Computed values

crystal, space group, functional, bulk modulus [GPa]
CrSCl, "Pmmn, No. 59", r2SCAN+rVV10, 37